Calculated properties

amorphous In-Ga oxide (In:Ga = 2:1), O atom (bonded to 3 In and 1 Ga; to 2 In and 1 Ga without the defect; 3.13 Å from the defect) at an O vacancy (charge 0; the missing O was bonded to 1 In and 2 Ga; nearest metals In at 1.5 Å, Ga at 1.9 Å, In at 3.2 Å, Ga at 3.2 Å and Ga at 3.4 Å) by HSE06 on r2SCAN geometries (remark: such values missed their lab check; a learned potential made the glass; includes a lasting rearrangement of the glass) → C_Q(¹⁷O) 2.57 MHz
aqueous conversion of [Hf(C2H5O2)(OH)(H2O)6]²⁺ (dodecahedral, singlet, ligand bound by 1 alcohol O, protonated at alcohol O) to [Hf(C2H5O2)(OH)(H2O)5]²⁺ (pentagonal bipyramidal, singlet, ligand bound by 1 alcohol O, protonated at alcohol O), balanced by liquid water; ligand, in any protonation state: ethylene glycol by PBE0-D3(BJ)/SMD//B3LYP-D4 with no outer waters (remark: not checked against measurements) → standard ΔG at 25 °C -14.0 kJ/mol
clean (111) surface of iridium, band of the symmetric N-C stretch of CH3 bonded to N (4 modes per cell) at the reacting site after the step Ti(NMe2)4 → Ti(NMe2)3* + NMe2*, cell area 1.0 nm² by r2SCAN+rVV10 (remark: the product may have lower forms) → average length of the stretching bonds 1.463 Å, Cartesian interatomic force constant along the bond 18.1 eV/Å²
amorphous gallium zinc oxide with an atomic Ga:Zn ratio of 1:2, O atom (neighbours Zn at 1.89 Å (which has 2 O), Zn at 1.92 Å (4 O), Zn at 1.95 Å (4 O); 2.8 Å from the defect) at an O vacancy (charge 0; the missing O was bonded to 4 Zn; nearest metals Zn at 1.4 Å, Zn at 1.4 Å, Zn at 1.7 Å, Zn at 3.1 Å and Zn at 3.4 Å), broadening of 1 eV, energy axis shifted so the ZnO peak matches experiment by r2SCAN with half a core hole (remark: such values missed their lab check; a learned potential made the glass) → E_onset (O K-edge, σ = 0.25 Mb) 531.01 eV, center of mass of the O K-edge XAS spectrum between 528 and 548 eV 538.62 eV, energy position of peak 1 of 3 in the O K-edge X-ray absorption near-edge structure 533.8 eV, absorption peak position E_peak at the O K edge (peak 2 of 3) 536.2 eV, O K-edge photoabsorption peak location (no. 3 of 3) 539.8 eV
beta-SiC, B–P complex (B_C–P_Si), 3C polytype, charge +1, spin 1/2, about Cs symmetry, nucleus: C with 4 Si at 1.89 Å, 6.16 Å from the atom with the most spin, mean of 2 alike by r2SCAN on HSE06 geometries (remark: probably depends on the cell's size; in a test radical the isotropic part was over 25% off the all-electron value) → isotropic HFCC for ¹³C 4.92 MHz, axial component b of the carbon-13 hyperfine tensor (A∥ = a + 2b) 2.53 MHz
2H-WSe2, N–vacancy complex (N_Se–V_Se), 2H polytype, at the measured lattice, charge -1, C1 symmetry, local vibrational mode: the 2nd highest of 4 by RPBE (remark: the ground state's spin is unsure) → harmonic wavenumber 564 1/cm
gaseous TiFCl2, name: dichlorofluorotitanium by binary-encounter-Bethe (BEB) theory on G0W0 levels//ωB97X-D3(BJ) (remark: not checked against measurements) → total EI cross section (10 eV) 0.00788 Å², total EI cross section (12 eV) 0.0776 Å², total EI cross section (15 eV) 1.29 Å², total EI cross section (20 eV) 3.91 Å², total EI cross section (30 eV) 7.45 Å², total EI cross section (50 eV) 10.3 Å²
cleavage of the Ti-N bond by aqueous F⁻ in the Ti(OH)3-NHTi(OH)3 cluster model of an oxidized Ti nitride surface, 3 extra explicit H2O, [etchant] = 1 M, incoming ligand coordinates to the metal first by ωB97M-V/C-PCM//B3LYP-D4 (remark: this method missed its lab check; the metal has fewer neighbors than in many solids, so may react far more easily than its film; the metal may hold too few waters; ωB97M-V's barriers on metals are below measured ones; forms with a further bridge, which can be much lower, were left out) → Gibbs free energy barrier at 25 °C (largest rise from the reactants or any preceding minimum) 23.7 kJ/mol, log10 of the per-bond transition state theory rate in s⁻¹ at 25 °C in 1 M etchant 8.6